Computed values

Compound	Space group	Case	Theory	Remark	Result
the reaction AlH2(Me-amd)* → AlH(Me-amd)* + H* on Al/Ir-terminated IrAl(110)	-	Me-amd: N,N'-dimethylacetamidinate	rev-vdW-DF2	this method missed its lab check; a bond is so stretched that an adsorbate may be little more than its pieces	intrinsic activation energy of the surface step, from the adsorbed reactant 0.16 eV
HfO$_{4}$Si	I4$_{1}$/amd	nitrogen at the oxygen position, charge-state-specific ground-state geometry	HSE06 hybrid DFT	the supercell may bias an open shell's anisotropy; not checked against measurements	dE_f/dε for biaxial strain in the (001) plane, tension positive, q = 0 -44 meV/%; strain derivative of the defect formation energy for uniaxial stress along [100] (tensile strain positive), charge state 0, minimum over defect orientations -45 meV/%; strain sensitivity of the defect formation energy under [100] uniaxial tensile stress, signed maximum over orientations (q = 0) 3 meV/%
neutral P atom interacting with a neutral Re atom in vacuum	-	lowest state found, E(AB) − E(A) − E(B)	scalar-relativistic PBE0	not checked against measurements	pair potential V(r) at r = 0.25 Å 10420.9 eV; pair potential V(r) at r = 0.3 Å 6641.9 eV; pair potential V(r) at r = 0.35 Å 4448.2 eV; pair potential V(r) at r = 0.4 Å 3089.6 eV; pair potential V(r) at r = 0.45 Å 2187.7 eV; pair potential V(r) at r = 0.5 Å 1573.0 eV
the gas-phase reaction SiBr2(CH3)2 → SiBr(CH3)2 + Br	-	-	r2SCAN-D4//PBE0-D3(BJ)	not checked against measurements	ΔH$_{r}$(T = 298 K) 392.6 kJ/mol
a free-standing (110) film of 8 cation layers cut from polar orthorhombic (Pca21) Hf0.5Zr0.5O2	-	polar axis c, Hf and Zr in alternate planes, with 3 H2O taken up on each face per 37 Å² cell	r2SCAN+rVV10	not checked against measurements; sensitive to the arrangement of H	vacuum-level difference ΔE$_{vac}$ between the two sides (absolute value) 0.01 eV; ΔIP vs. bare film (bulk VBM reference, mean of both surfaces) -0.31 eV
Pca2₁ ZrO$_{2}$ with 6.25% Al on cation sites, compensated by vacancies on 1.56% of O sites	-	(001) thin film under +2% biaxial strain, one quasirandom Zr$_{30}$Al$_{2}$O$_{63}$ supercell	DFT (PBEsol)	not checked against measurements	mean static dielectric constant at fixed strain 31.2; κ along the surface normal of the film (static, fixed strain) 35.6; ⟨ε$_{∞}$⟩ 5.37; static relative permittivity ε$_{r}$ along the long axis a at constant strain 23.1; static relative permittivity ε$_{r}$ along the b axis at constant strain 34.8; ε$_{33}$^S (static, polar axis c) 35.6
a-InGaZnO (In:Ga:Zn = 5:1:6)	-	O atom (bonded to 2 In and 2 Zn; 3.87 Å from the defect) at interstitial H (charge +1; as a hydroxyl; nearest metals Zn at 2.6 Å, In at 2.7 Å, In at 2.7 Å, In at 2.9 Å and Zn at 2.9 Å)	r2SCAN meta-GGA	not checked against measurements; a learned potential made the glass; without the cell's charged background, about 0.2 eV higher per unit of positive charge; with the core hole its sign may differ	initial-state ΔBE(O 1s) vs. the O mean in the defect-free film 0.10 eV; O 1s binding energy shift in the initial-state approximation, relative to the same atom without the defect 0.08 eV
Cu	Fm-3m	Mg-F pair (Mg on Cu's site and F on Cu's site), 108-site supercell, 4.04 Å apart, on lattice sites 3.57 Å apart, sharing no host neighbours	r2SCAN meta-GGA	this method missed its lab check on indium's pairs in Cu and Ag	binding energy of the complex (positive if association is favoured) -0.055 eV
amorphous In-Ga oxide (In:Ga = 1:5)	-	O atom (bonded to 1 In and 2 Ga at 1.85 to 2.13 Å) (the highest in coupling of 3 such), defect-free, quenched sample 2	LAK on r2SCAN geometries	such values missed their lab check; a learned potential made the glass	¹⁷O quadrupolar coupling constant C_Q 5.49 MHz
non-crystalline InGaZnO$_{4}$	-	In atom (with a share of the trapped electrons; neighbours O at 2.09, 2.11, 2.18 and 2.39 Å; nearest metal In at 2.68 Å; 4.05 Å from the defect) at interstitial H (charge -1; as a hydroxyl; nearest metals Ga at 2.5 Å, Zn at 2.7 Å, In at 3.0 Å, In at 3.2 Å and Zn at 3.6 Å)	HSE06 ΔSCF on r2SCAN geometries	not checked against measurements; a learned potential made the glass; metals trap two of the electrons, and in HSE06 such forms are almost never as stable as charge +1; includes a lasting rearrangement of the glass; without the cell's charged background, about 0.2 eV higher per unit of positive charge	In 3d core-level binding energy shift relative to the In average in the defect-free film -0.34 eV
bare W(110) slab	-	reaction Hf(MeCp)2Me(OMe) → Hf(MeCp)2(OMe)* + Me* (Hf(MeCp)2Me(OMe) = methoxo(methyl)bis(methylcyclopentadienyl)hafnium), cell footprint 1.13 nm²	optB88-vdW//r2SCAN+rVV10	r2SCAN+rVV10 missed its lab check on barriers; a lower path may exist; crowded by its periodic images; the saddle may be that of another motion	apparent activation energy relative to the separated reactants -2.41 eV
wurtzite CdSe	P6$_{3}$mc	lanthanum at the cadmium position	r2SCAN+rVV10 with HSE06 band edges	a further charge may be stable; this method missed its lab check	highest stable defect charge state 1 e; minimum stable charge state 0.00 e
monoclinic O$_{2}$Zr	-	carbon interstitial, charge +2, atom: C with 2 O at 1.31 to 1.33 Å and 2 Zr at 2.37 to 2.64 Å, part of the defect	PBEsol ΔSCF on r2SCAN geometries	such values missed their lab check; less sure, as charge may have moved towards the hole	C 1s core-level shift with respect to the carbon interstitial in the +4 charge state -3.35 eV
gaseous Ti(C5Me5)(OMe)	-	name: methoxo(pentamethylcyclopentadienyl)titanium	ωB97M-V//ωB97X-D3(BJ)	a ground state's spin is unsure; spin-contaminated; more diffuse functions might bind the anion more	energy of the relaxed anion relative to the anion at the neutral geometry -0.05 eV
GaP	F$\bar{4}$3m	substitutional As on the P site at the (111) intrinsic stacking fault, charge q = 0, vs. the same site in the bulk crystal	r2SCAN (VASP)	not checked against measurements	site energy at 0.4 Å from the fault center toward the anion face (hexagonal stacking) -0.011 eV; site energy ΔE in a hexagonal (h) stacking environment, 2.8 Å from the centre of the planar defect towards the cation-terminated face -0.010 eV; site energy E$_{site}$ in cubic (ABC) stacking at a distance of 3.6 Å from the central plane of the fault in the anion-face direction -0.001 eV; E$_{seg}$ (cubic stacking, 5.9 Å from the fault midplane toward the cation face) 0.000 eV; site energy E$_{site}$ in cubic (ABC) stacking at a distance of 9.9 Å from the central plane of the fault in the anion-face direction 0.000 eV
reaction Rh(EtCp)(CO)2(g) → Rh(s) + 23/4 C(s) + CO2(g) + 9/4 CH4(g)	-	-	r2SCAN+rVV10//rev-vdW-DF2	this method missed its lab check, putting depositions too far uphill	ΔE$_{elec}$ of reaction -3.70 eV; reaction free energy ΔG(T = 200 °C, p$_{i}$ = 1 bar for each gas) -4.86 eV; reaction free energy ΔG(T = 300 °C, p$_{i}$ = 1 bar for each gas) -5.08 eV; reaction free energy ΔG(T = 400 °C, p$_{i}$ = 1 bar for each gas) -5.29 eV
gas-phase dissociation ScH(NHMe)2 → ScH(NHMe) + NHMe	-	-	B2GP-PLYP-D3(BJ)//ωB97X-D3(BJ)	not checked against measurements	bond dissociation energy D_0 4.13 eV
Ru	P6$_{3}$/mmc	pure shear stress on the (10$\bar{1}$0) plane in the [0001] direction	r2SCAN meta-GGA	-	minimum phonon frequency over q-points commensurate with a small supercell at a shear strain of 12.2% (excluding acoustic modes at Γ, imaginary given as negative) 2.86 THz
gaseous CoH2Cl⁻	-	anion of: chlorodihydridocobalt	ωB97M-V//ωB97X-D3(BJ)	-	multiplicity of the electronic ground state 4
gas-phase EI fragmentation SiF$_{4}$ + e⁻ → [SiF$_{3}$]⁺ + F + 2e⁻	-	-	r2SCAN-D4//ωB97X-D3(BJ)	not checked against measurements	0 K thermochemical threshold energy 16.09 eV
gas-phase abstraction Rh(Me-amd)(CO)2 + H → Rh(CH3NC(CH3)NCH2)(CO)2 + H2	-	Me-amd: N,N'-dimethylacetamidinate	ωB97M-V//ωB97X-D3(BJ)	this method missed its lab check on activation energies	Δ‡H at 298 K (doublet PES, referenced to separated reactants) 12.0 kJ/mol
heavily bromine-doped β-Ga$_{2}$O$_{3}$ (C2/m) with dopants occupying 5.56% of the oxygen sites (3.2×10²¹ atoms/cm³)	-	periodic array of neutral dopants, site beside 3 Ga (1 of them tetrahedral), at the undoped r2SCAN lattice, no spin-orbit coupling	r2SCAN meta-GGA	not checked against measurements; forms that distort the whole host were lower	impurity potential seen by electrons 1.74 eV from E$_{C}$ at a crystal momentum transfer of 0.87 Å⁻¹ (rms matrix element × V$_{cell}$) 47 eV Å³
O dangling bond (backed by one Al) with F in place of the O near the interface of amorphous Al2O3 on monolayer MoS2	-	at a depth of 0.3 Å in amorphous Al$_{2}$O$_{3}$ from interface 2	HSE06+D3(BJ)	one site in one model	net spin magnetic moment in charge state 0 0.00 μB; shortest bond length of the F atom, to Al, charge state 0 1.661 Å; Q(F) from IAO analysis, charge state 0 -0.60 e
non-polar orthorhombic (Pbcn) HfO2 with Ca on 3.12% of the cation sites and compensating vacancies on 1.56% of the O sites	-	clamped to the polar phase's (111) plane at +3% biaxial strain, in its own lowest orientation, one quasi-random Hf31CaO63 cell	r2SCAN+rVV10	not checked against measurements	shortest pseudocubic lattice parameter 5.031 Å; length of the middle pseudocubic axis 5.193 Å; length of the longest pseudocubic cell edge 5.536 Å
(Ga, Ta):ZrO$_{2}$, antipolar orthorhombic Pbca, Ga/(all cations) = 12.5%, Ta/(all cations) = 12.5%	-	unstressed, disorder represented by a single Zr$_{24}$Ga$_{4}$Ta$_{4}$O$_{64}$ quasirandom cell	r2SCAN+rVV10	-	effective coordination number of gallium 5.6; average bond length of Ga 2.037 Å; effective coordination number of zirconium 6.8; average bond length of Zr 2.142 Å; effective coordination number of tantalum 6.7; average bond length of Ta 2.045 Å
aqueous reaction with reactants H$_{2}$O and Si(OH)$_{2}$(OSiH$_{3}$)(CH$_{2}$SiH$_{3}$) and products SiH$_{3}$(OH) and Si(OH)$_{3}$(CH$_{2}$SiH$_{3}$)	-	pure water as a continuum only, non-dissociated solutes at 1 mol/L	PBE0-D3(BJ)/SMD//B3LYP-D4	checked against only a few measurements	ΔG$_{rxn}$ at 25 °C 7.8 kJ/mol
splitting of the Ge–Ge bond of the SiGe model cluster GeH(SiH$_{3}$)$_{2}$-GeH$_{3}$ on reaction with the F⁻ anion under aqueous conditions	-	3 additional explicit water molecules, 1 M etchant, direct pathway without adduct formation	LC-ωPBE-D3(BJ)/SMD//B3LYP-D4	this method missed its lab check	G$_{rel}$ of the reactant complex (RC) at 25 °C, with the infinitely separated reactants set to zero 36.5 kJ/mol; Gibbs energy of the first transition state relative to the separated reactants (Ge-F forms, Ge-O forms and Ge-Ge breaks, 25 °C) 171.7 kJ/mol; Gibbs free energy change from the separated reactants to the bond-cleaved intermediate bearing a new group on the central atom at 25 °C 167.3 kJ/mol; relative free energy of the second transition structure (H transfer) at 25 °C, with the sum of the isolated reactants set to zero 178.9 kJ/mol; ΔG$_{PC}$ relative to isolated reactants (T = 25 °C) 81.2 kJ/mol
4H-CSi	-	silicon vacancy complexed with boron at the silicon position, at two h-type Si lattice sites, spin moment 1 μB in the 0 charge state and 0 μB in the -1 charge state	r2SCAN meta-GGA	the same atoms are lower as another defect; may be a broken-symmetry spin state; the spin is unsure	offset ΔQ of the potential energy curve minima for charge states 0 and -1 1.03 amu^½ Å; largest shift in atomic position between the relaxed 0 and -1 charge states 0.16 Å
reaction MoO2(acac)2* → MoO2(acac)* + acac* on Mo(111)	-	acac: acetylacetonate	r2SCAN+rVV10//rev-vdW-DF2	this method puts whole depositions too far uphill	reaction energy for separately adsorbed reactants and products -1.45 eV
silicon-doped monoclinic ZrO$_{2}$, S.G. P21/c, 3.12% cation-site doping, 1.56% of O sites vacant and uncompensated	-	unstressed, disorder represented by a single Zr$_{31}$SiO$_{63}$ quasirandom cell	r2SCAN meta-GGA	not checked against measurements	shortest pseudocubic lattice parameter 5.149 Å; length of the middle pseudocubic axis 5.184 Å; length of the longest pseudocubic cell edge 5.352 Å
amorphous SiO$_{2}$ surface with Si-CH$_{3}$ species at an areal density of 4.1 nm⁻²	-	C atom (in C5H8O2; bonded to H and 2 C, and to C of the surface) of reacted acetylacetone (enol) (turned into C6H11O2 (with CH3 from the slab, on Si)), 0.69 nm⁻² coverage	r2SCAN+rVV10	one small patch, and a learned potential made the glass; other products may be lower	C-H bond distance 1.09 Å; C–C bond length 1.52 Å; distance from C to the surface C atom it is bonded to 1.50 Å; height relative to the topmost heavy atom of the surface before adsorption 1.1 Å
protonolysis reaction Ni(CH$_{2}$CHCH$_{2}$)$_{2}$(g) + HCOOH(g) → Ni(CH$_{2}$CHCH$_{2}$)(HCOO)(g) + CH$_{3}$CHCH$_{2}$(g)	-	-	PBE0-D3(BJ)//ωB97X-D3(BJ)	the same calculation in ωB97M-V missed its lab check on transition metals' reaction enthalpies	ΔH$_{r}$(T = 298 K) -30.5 kJ/mol